Calculated properties

When gaseous SnCl2(SMe2) (name: dichloro(dimethyl sulfide)tin) is calculated with binary-encounter-Bethe (BEB) theory on Hartree-Fock orbitals with an ωB97M-V threshold (remark: not checked against measurements), the maximum of the total ionization cross section σ_ion(E) for electron collisions is 19.4 Å² and the electron kinetic energy at the ionisation cross-section peak (E_peak) is 66 eV.